DFT results

r²SCAN+D3(BJ) gives a sheet of hexagonal GaS (4 layers) an electron effective mass of 0.51 m₀. DFT-PBEsol predicts that Mg substituting for Sn in SnSi6C [P1] (1 in 4) has a lattice parameter a of 3.539 Å, a b of 6.369 Å, a c of 6.716 Å, an average nearest-neighbor distance at the 4-coordinate dopant site of 2.733 Å and a change in cell volume per atom of -2.037 %. DFT-PBEsol predicts that NiFe(11-20) [R-3m] (6.2 Å film) has a workfunction of 4.36 eV. DFT-PBE gives the (100) surface of orthorhombic NiGe [Pnma] (10.6 Å film) a workfunction of 4.62 eV. DFT-HSE06 predicts that a sheet of SnSSe [P3m1] (2 layers) (remark: doubtful) has an electron affinity χ of 5.38 eV. DFT (LDA) gives a sheet of SnPtS2Se2 [Pm] (2 layers) a hole effective mass (harmonic mean over directions) of 0.440 m₀. DFT-PBE predicts that MgInAlO4(11-20) [R3m] (5.0 Å film) has a theoretical min. direct gap of 1.647 eV. DFT-PBEsol gives LiSbTe2(11-20) [R-3m] (8.5 Å film) an electron affinity χ of 4.06 eV. Experimentally, Al0.5In0.5N (alloy, wurtzite, P63mc) has an optical gap of 2.56 eV (film, sputtered on sapphire, degenerate n-type 10^20-10^21 cm-3, Burstein-Moss shifted). PBEsol+D3(BJ) predicts that ordered Al0.5In0.5N [P3m1] has a theoretical largest gap near EF of 1.073 eV and a theoretical energy of the lowest unoccupied state relative to the highest occupied state of 1.073 eV. DFT-PBEsol predicts that Bi2O2Te(101) [I4/mmm] (11.4 Å film) has a mean NN distance of 2.403 Å, a film thickness (nucleus to nucleus) of 9.692 Å and a minimum nearest-neighbour distance of 2.162 Å. DFT-r2SCAN predicts that Sr3Fe2O5(010) [Immm] (3.8 Å film) has an electron affinity χ of 1.53 eV. DFT (LDA) predicts that ordered Hf0.5Zr0.5SiO4 [I-4m2] has a theoretical largest gap near EF of 4.734 eV and a theoretical energy of the lowest unoccupied state relative to the highest occupied state of 4.734 eV.